Computed values

Formula & Symmetry & Case & Functional & Remark & Surface energy per unit area [J m-2] \\
\hline
YTe (yttrium monotelluride) & P6$_{3}$/mmc, hexagonal & (11-20) facet, film 10.6 angstroms in thickness & PBE+D2 & doubtful: it includes the strain energy of another functional's geometry & 0.93 \\
alpha-ZrSi & Pnma & (001) surface, 10.6 Å film & PBEsol & - & 2.53 \\
ZnSiN2 & R-3m & (11-20) surface, 8.5 Å film & PBE & doubtful: it includes the strain energy of another functional's geometry & 1.39 \\
ZrTiC & R3m & (11-20) surface, 8.0 Å film & PW91 & doubtful: it includes the strain energy of another functional's geometry & 2.63 \\